DFT results

MACE-MPA-0 (machine-learned potential) run on GaNbC2 in R3m finished: modulus of rigidity (Hill average) = 35.33 GPa, Hill-averaged Young's modulus = 94.99 GPa, C11 = 184.6 GPa, C12 = 92.17 GPa, C13 = 75.89 GPa, C33 = 106.0 GPa
GGA-PBEsol run on LaTaO4 in P-4m2 finished: formation energy per atom = -2.98 eV atom⁻¹